Calculated properties

Q: What does HSE06 ΔSCF on r²SCAN+rVV10 geometries give for a Cl atom (bonded to Si; one of 2 alike) of intact adsorbed Si2Cl6 on amorphous InGaZnO4 with 6.9 OH per nm² (coverage 0.86 per nm²) (remark: not checked against measurements; one small patch, and a learned potential made the glass; the surface is metastable, as it has a lower form; at best metastable, as a reacted form is lower; a bond of the surface opens)?
A: The Cl 2p3/2 XPS chemical shift referenced to the Cl atom bonded to Si in the free Si2Cl6 molecule is -1.91 eV.

Task: estimate the transition-state theory on optB88-vdW//r²SCAN+rVV10 (no better than guessing on published processes) result for the initial uptake of triethylaluminium after the inhibitor aniline (100 Pa; a layer with a one-molecule gap in each cell wherever it stays) on bare Ru(0001) versus amorphous SiO2 with 4.1 OH per nm² (precursor at 10 Pa) (remark: r2SCAN+rVV10 missed its lab check on sticking probabilities; first steps on ideal surfaces, not a film's selectivity; one patch of a glass that a learned potential made; the slab has a lower form; this approach missed its lab check on selectivity; uptake on Ru(0001) may be too high).
Answer: log10 of the uptake selectivity for Ru(0001) over SiO2 (ratio of rates) at 150 °C 0.0, log10 of the uptake selectivity for Ru(0001) over SiO2 (ratio of rates) at 250 °C 0.0 and log10 of the uptake selectivity for Ru(0001) over SiO2 (ratio of rates) at 350 °C -0.5

Q: What does DFT (r2SCAN) give for wurtzite AlN with 16.7% Gd on the cation sublattice ((0001) film, εxx = εyy = +1%, single SQS cell (Al40Gd8N48)) (remark: the same calculation in r2SCAN+rVV10 missed its lab check)?
A: The kt2 (electromechanical coupling) is 9.1 %.

Q: What does DFT (r2SCAN) give for an In atom (bonded to 6 O at 2.17 to 2.29 Å) in amorphous multicomponent oxide with In, Ga and Zn cations in a mole ratio of 3:2:1 (undefected host, quenched structure no. 1) (remark: such values missed their lab check, which had only other elements; a learned potential made the glass; the sign means little, as η is near 1)?
A: The ¹¹⁵In quadrupolar coupling constant C_Q is 80 MHz and the EFG asymmetry parameter η is 0.96.

Q: What does r²SCAN on HSE06 geometries give for C_Si–Ga_Si in alpha-quartz SiO2 in No. 154 (charge 0, spin 1/2, about C1 symmetry, nucleus: C with 3 O at 1.23 to 1.31 Å, part of the defect, 2.56 Å from the atom with the most spin) (remark: in a test radical the isotropic part was over 25% off the all-electron value)?
A: The isotropic HFCC for ¹³C is -0.08 MHz and the dipolar ¹³C hyperfine coupling constant T (A∥ = a_iso + 2T) is 0.94 MHz.

Q: What does r²SCAN on HSE06 geometries give for the Ta_Si defect in β-Si3N4 (charge 0, spin 1/2, about Cs symmetry, nucleus: Si with 4 N at 1.73 to 1.74 Å, 4.59 Å from the atom with the most spin)?
A: The ∫(ρ↑ − ρ↓) dV over the atom's Voronoi cell is 0.008 electrons.

Task: estimate the RPBE + dilute-defect thermodynamics result for lanthanum silicide (LaSi2) in No. 141 (0.2 at% La above stoichiometry) (remark: the same calculation in r2SCAN missed its lab check on diffusion in compounds; a lower path may exist).
Answer: apparent activation energy for diffusion parallel to c by the La vacancy mechanism at 300 °C, formation and migration energies combined 5.23 eV, Q2V,eff (∥ c, 300 °C), E_f,2V + Em,2V 3.88 eV, effective diffusion activation energy, interstitial La, c direction, 300 °C, including formation and migration contributions 6.42 eV and effective diffusion activation energy, interstitial Si, c direction, 300 °C, including formation and migration contributions 3.83 eV

Q: What does a collision-limit estimate on ωB97M-V//PBE0-D3(BJ) give for the gas-phase reaction ZrCl3(OCH2CF3) → ZrCl3 + OCH2CF3 (remark: not checked against measurements)?
A: The upper limit of log10 k∞ (k∞ in s⁻¹) at 200 °C is -33.7, the upper limit of log10 k∞ (k∞ in s⁻¹) at 300 °C is -24.4 and the upper limit of log10 k∞ (k∞ in s⁻¹) at 400 °C is -17.9.

Task: estimate the rev-vdW-DF2 result for the bond scission of adsorbed SiH3SiH2 that gives SiH3* and SiH2* on Si-terminated WSi2(112) with the tetragonal crystal structure (remark: not checked against measurements).
Answer: reaction energy at infinite separation of the adsorbed species -0.54 eV

Task: estimate the hybrid DFT (HSE06) result for an interstitial O2 molecule in amorphous In-Ga-Zn oxide (In:Ga:Zn = 2:1:3) (at a site beside a void where it rests at charge 0 as a triplet O2 molecule, with O bonded to Zn at 2.39 Å, and O bonded to Zn at 2.20 Å, Zn at 2.35 Å) (remark: a learned potential made the glass; not checked against measurements, and a related check on crystals missed; one site in one model).
Answer: charge-state transition level (0/−2) under the CBM 0.69 eV, charge-state transition level (0/−1) under the CBM 0.66 eV and charge-state transition level (−1/−2) under the CBM 0.73 eV

Q: What does r²SCAN+rVV10 give for a C atom (in C2H6In; bonded to 3 H and In; one of 2 alike) of reacted InMe3 (split into C2H6In (on F) and CH3 (on Al)) on non-crystalline Al2O3 carrying 7.2 fluorine atoms per nm² of surface (adsorption density 0.90 nm⁻²) (remark: one small patch, and a learned potential made the glass; the surface is metastable, as it has a lower form; other products may be lower)?
A: The bonded C–H distance is 1.09 Å, the bonded C–In distance is 2.12 Å and the perpendicular height above the outermost heavy atom of the adsorbate-free substrate is 3.0 Å.

Q: What does ωB97M-V//ωB97X-D3(BJ) give for gaseous AsH2(OMe) (name: methoxyarsine) (remark: not checked against measurements)?
A: The IP_vert is 10.26 eV and the AIE is 9.17 eV.

Q: What does DFT (r2SCAN) give for a Zn atom (neighbours O at 1.89, 1.94 and 1.97 Å; nearest metal Zn at 3.00 Å; 2.28 Å from the defect) at an O vacancy (charge +1; the missing O was bonded to 1 In and 3 Zn; nearest metals Zn at 2.0 Å, In at 2.0 Å, Zn at 2.3 Å, Zn at 2.4 Å and Zn at 3.6 Å) in amorphous In-Zn-O with In:Zn = 1:5 (remark: not checked against measurements; a learned potential made the glass; the isotropic part lacks core polarization; this form is never the stable one in HSE06)?
A: The contact hyperfine coupling to the Zn-67 nucleus is 23.8 MHz, the principal ⁶⁷Zn hyperfine coupling constant of smallest magnitude is 20.8 MHz, the intermediate-magnitude principal value of the ⁶⁷Zn hyperfine tensor is 21.7 MHz and the largest-magnitude principal value of the ⁶⁷Zn hyperfine tensor is 28.9 MHz.

Q: What does HISS give for F_O–H_i in baddeleyite-type HfO2 (on O bonded to 3 Hf at 2.08 Å on average, magnetization 1 μB per cell at charge +1 and 0 μB per cell at charge 0, not the lowest-energy form at charge +1) (remark: one charge is never the lowest (negative U); such values missed their lab check)?
A: The reorganization energy in charge state +1, from the optimized geometry of charge state 0 is 1.89 eV and the reorganization energy in charge state 0, from the optimized geometry of charge state +1 is 2.40 eV.

Q: What does r²SCAN-D4/SMD//B3LYP-D4 give for the aqueous cleavage of the Si-O bond of Si(OH)2-O in the ring Si(OH)2O(Si(OH)2O)2 (a cluster model of strained SiO2) by OH⁻ (3 additional explicit H₂O, etchant at 1 mol L⁻¹, associative reaction path) (remark: this method missed its lab check)?
A: The effective activation Gibbs energy at 25 °C (maximum rise above the lowest preceding minimum, reactants included) is 51.5 kJ mol⁻¹ and the log10(k_Eyring/s⁻¹) per bond at 25 °C with 1 mol/L etchant is 3.8.

Q: What does DFT (r2SCAN) give for an O atom (bonded to 2 Ga and 2 Zn; 3.82 Å from the defect) at interstitial H (charge -1; as a hydroxyl; nearest metals Ga at 2.4 Å, Ga at 2.4 Å, Ga at 2.5 Å, Ga at 2.5 Å and Ga at 2.6 Å) in amorphous Ga-Zn-O with Ga:Zn = 2:1 (remark: such values missed their lab check; a learned potential made the glass; metals trap two of the electrons, and in HSE06 such forms are almost never as stable as charge +1)?
A: The nuclear quadrupole coupling constant C_Q of ¹⁷O is -2.85 MHz and the EFG asymmetry parameter η is 0.76.

Task: estimate the RPBE//r²SCAN+rVV10 result for the reaction Si2H6(g) → Si2H5* + H* (dissociative adsorption; Si2H5 goes to the Ge atom and H to the Ga atom) at the two atoms of one dimer (bare Ge and bare Ga) on clean Ge(001)-2×1 (2.56 nm² cell) (remark: not checked against measurements).
Answer: adsorption energy before reaction (negative if bound) 0.26 eV and energy of reaction, from isolated reactants to product -0.28 eV

Task: estimate the HISS result for O-deficient site (V_O) with added S close to the a-Al2O3/a-InGaZnO4 interface (a-InGaZnO4 side of interface 1, d = 1.5 Å) (remark: one site in one model; a nearby site is lower; a lower state of another sort isn't counted; a lower structure may be missing; not checked against measurements).
Answer: detachment energy of sulfur as a free atom, with the charge state staying at +2 3.14 eV, binding energy Eb referenced to an isolated S atom, positive for a bound state, for the Fermi level at the valence band maximum of amorphous InGaZnO4 3.14 eV and sulfur binding energy (positive when bound, relative to the free atom) for a midgap Fermi level in amorphous InGaZnO4 3.14 eV

Task: estimate the rev-vdW-DF2//PBE0-D3(BJ) result for the gas-phase reaction BHCl2 → BCl2 + H (remark: not checked against measurements).
Answer: reaction enthalpy ΔrH at T = 298 K 428.1 kJ mol⁻¹

Q: What does harmonic transition-state theory on RPBE//rev-vdW-DF2 give for the elementary step MoO2Cl2* → MoOCl2* + O* on the Si termination of tetragonal MoSi2(112) at 8.1 nm⁻² Cl precoverage (slab area 1.24 × 10⁻¹⁴ cm² per cell) (remark: the layer has a lower arrangement that the search missed; the surface itself rearranges; the layer rearranges into a higher form than its reference, and a lower one may exist; may include a further rebuilding of the surface; may be too fast, as any rise to the separated fragments isn't counted)?
A: The log10 of the probability of reaction per impinging gas molecule at 300 °C, provided the layer does not block it is -25.2.

Q: What does r²SCAN+rVV10//rev-vdW-DF2 give for the reaction Mo(CH2CHCH2)Cp(CO)2* + O* → MoCp(CO)2* + CH2CH(CH2)O* on Mo(110) (remark: this method puts whole depositions too far uphill)?
A: The reaction energy at infinite separation of the adsorbed species is 0.54 eV.

Task: estimate the ωB97M-V//ωB97X-D3(BJ) result for the gas-phase ion-pair formation e⁻ + Ga(EtCp) → Ga⁺ + EtCp⁻ + e⁻ (remark: not checked against measurements).
Answer: Eth (thermochemical, 0 K) 7.76 eV

Q: What does rev-vdW-DF2 give for C2* on Al/Ir-terminated IrAl(110)?
A: The net atoms-in-molecules (AIM) charge of the adsorbate is -1.43 e, the ΔWF on adsorption, 1.02 nm² per adsorbate is 0.07 eV and the highest harmonic wavenumber of the adsorbate is 1593 cm^-1.

Task: estimate the B2GP-PLYP-D3(BJ)//ωB97X-D3(BJ) result for the gas-phase dissociative electron attachment e⁻ + GaMe(OH) → GaMe + OH⁻ (remark: not checked against measurements).
Answer: Eth (thermochemical, 0 K) 1.20 eV

Task: estimate the LC-ωPBE-D3(BJ)/SMD//B3LYP-D4 result for the aqueous cleavage of the Si-H bond of Si(GeH3)F2-H (a cluster model of SiGe) by F⁻ (3 further explicit waters, etchant at 1 mol/L, associative path) (remark: this method missed its lab check; the change with temperature is unreliable).
Answer: log10(k_Eyring/s⁻¹) per bond at 80 °C with 1 mol/L etchant -0.3

Q: What does DFT (PBEsol) give for P substituting for Ni at the (110) twin boundary in MnP-type NiSi (one solute atom per 0.68 nm²) (remark: not checked against measurements)?
A: The ΔE_seg for the lowest-energy segregation site, bulk NiSi substitutional reference (negative = attractive) is -0.57 eV.

Q: What does LAK on r²SCAN geometries give for an O vacancy (charge +1; the missing O was bonded to 3 Ga; nearest metals Ga at 1.9 Å, Ga at 1.9 Å, Ga at 2.1 Å, Ga at 3.5 Å and Ga at 3.6 Å) in amorphous multicomponent oxide with In, Ga and Zn cations in a mole ratio of 1:3:2 (remark: not checked against measurements; a learned potential made the glass; this form is never the stable one in HSE06)?
A: The rms EPR linewidth ΔB_rms (whole pattern, In, Ga and H hyperfine structure) is 122.3 mT, the root-mean-square width of the entire electron spin resonance spectrum arising from indium, gallium and hydrogen hyperfine interactions (neglecting the nucleus that broadens it most) is 7.6 mT and the spin participation ratio (as a fraction of a cell of about 170 atoms) is 0.026.

Q: What does HSE06-D3(BJ) on r²SCAN+rVV10 geometries give for one Ar atom on free-standing monolayer h-BN with a single B vacancy (in its physisorption well)?
A: The net spin magnetic moment μs is 1 μ_B, the size of the largest atomic moment that opposes the main one (in its PAW sphere) is 0.58 μB, the size of the largest atomic moment (in its PAW sphere) is 0.62 μB and the calculated Γ–Γ electronic gap with 71 membrane atoms per supercell is 2.20 eV.

Task: estimate the r²SCAN+rVV10 result for the reaction [C6H6N]* + MoO2Cl2 → Cl* + [C6H6N]MoO2Cl at a full inhibitor layer of aniline (bound by aniline + OH* → C6H6N* + H2O; 3.9 per nm²), less one molecule per cell, on OH-terminated amorphous Ta2O5 (4.7 OH nm⁻²) (1.27 nm² of surface per supercell) (remark: one patch of a glass that a learned potential made; the slab has a lower form).
Answer: reacting Mo···N separation at the transition state 2.47 Å, reacting Cl···Ta separation at the transition state 3.50 Å, reacting Mo···Cl separation at the transition state 2.35 Å and reacting N···Ta separation at the transition state 2.10 Å

Q: What does r²SCAN+rVV10 give for antipolar orthorhombic (Pbca) Hf0.5Zr0.5O2 with Pb on 9.38% of the cation sites and compensating vacancies on 4.69% of the O sites (stress-free, one quasi-random Zr15Hf14Pb3O61 cell) (remark: not checked against measurements)?
A: The smallest pseudocubic lattice constant is 4.995 Å, the length of the middle pseudocubic axis is 5.137 Å and the pseudocubic long-axis length is 5.282 Å.

Q: What does ωB97M-V//ωB97X-D3(BJ) give for the metathesis reaction Ir(CH2CHCH2)(CO)3 + Si2H6 → IrH(CO)3 + CH2CHCH2SiH2SiH3 in the gas phase (remark: not checked against measurements)?
A: The enthalpy change of the reaction at 298 K is 12.8 kJ mol⁻¹, the molar Gibbs energy change on reaction at 100 °C and a pressure of 1 bar is -3.1 kJ mol⁻¹, the molar Gibbs energy change on reaction at 200 °C and a pressure of 1 bar is -7.2 kJ mol⁻¹, the molar Gibbs energy change on reaction at 300 °C and a pressure of 1 bar is -11.2 kJ mol⁻¹ and the molar Gibbs energy change on reaction at 400 °C and a pressure of 1 bar is -15.2 kJ mol⁻¹.

Q: What does harmonic transition-state theory on optB88-vdW//rev-vdW-DF2 give for the Co–H bond cleavage CoH* → Co* + H* on the Co/Si-terminated (100) face of CoSi (remark: the same calculation in rev-vdW-DF2 missed its lab check on barriers)?
A: The log10 of the forward rate constant in s⁻¹ at 200 °C is 8.7, the log10 of the forward rate constant in s⁻¹ at 300 °C is 9.5 and the log10 of the forward rate constant in s⁻¹ at 400 °C is 10.1.